DFT-r2SCAN run on Ba2OBrI [#12], lattice parameters set to Sr2OBrI values finished: softest optical mode frequency at q = 0 (negative if unstable) = 20.99 cm^-1, average high-frequency dielectric constant = 3.440, long-wavelength index of refraction (isotropic average) = 1.855